DFT results

Task: estimate the r2SCAN result for Co4Hf3MgSb4 [P-43m] (remark: the magnetic order is undecided).
Answer: magnetic moment per atom 0.1 μ_B/atom

Q: What does r2SCAN+U give for Cu2Sr5O8 [I4/mmm]?
A: The magnetic moment per atom is 0.0 μ_B/atom.

Q: What does r2SCAN give for SrC3I [P2_1/m]?
A: The magnetic moment per atom is 0.0 μ_B/atom.

Q: What does r2SCAN give for CuSiTe2 [P3m1]?
A: The magnetic moment per atom is 0.0 μ_B/atom.

Task: estimate the r2SCAN+U result for MoO3 [I4/m].
Answer: magnetic moment per atom 0.0 μ_B/atom

Task: estimate the r2SCAN result for CrScSrO4 [Pnma] (remark: the magnetic order is undecided).
Answer: magnetic moment per atom 0.4 μ_B/atom

Q: What does HSE06 give for WBe3N4 [Pmn2_1]?
A: The magnetic moment per atom is 0.0 μ_B/atom.

Task: estimate the HSE06 result for SnCaSe2 [I4_1/amd].
Answer: magnetic moment per atom 0.0 μ_B/atom

Task: estimate the r2SCAN result for Co15Mn2Y2 [R-3m].
Answer: magnetic moment per atom 1.7 μ_B/atom

Q: What does HSE06 give for ZnCuGePN4 [I-4]?
A: The magnetic moment per atom is 0.0 μ_B/atom.

Q: What does r2SCAN+rVV10 give for HgKI3 [Pna2_1]?
A: The magnetic moment per atom is 0.0 μ_B/atom.

Task: estimate the HSE06+D3 result for CuNb2HSe2S2 [Pmma].
Answer: magnetic moment per atom 0.0 μ_B/atom

Q: What does r2SCAN give for GePo7O16 [C2/c]?
A: The magnetic moment per atom is 0.0 μ_B/atom.

Task: estimate the r2SCAN result for AlMo2Nb [P4_122].
Answer: magnetic moment per atom 0.0 μ_B/atom

Q: What does r2SCAN+rVV10 give for InCTe [P-6m2]?
A: The magnetic moment per atom is 0.0 μ_B/atom.

Task: estimate the r2SCAN result for B6N [R-3m].
Answer: magnetic moment per atom 0.0 μ_B/atom